Simulation summary

crystal	space group	functional	result
monoclinic Ir2La5O12	C2/m	r²SCAN	electron density-of-states effective mass 13 m_e; effective density of states at the conduction band edge at 300 K 1.2e+21 cm^-3; spacing of the two lowest conduction bands in the spin channel of the CBM 0.04 eV; m_h 5.2 m_e; m_dh* 7.2 m_e; effective density of states in the valence band at 300 K 4.9e+20 cm^-3
Ti2ZnIn	P4/mmm	r²SCAN	stiffness coefficient c11 154 GPa; stiffness coefficient c12 96.4 GPa; stiffness coefficient c13 65.2 GPa; stiffness coefficient c33 185 GPa; stiffness coefficient c44 91.9 GPa; stiffness coefficient c66 88.9 GPa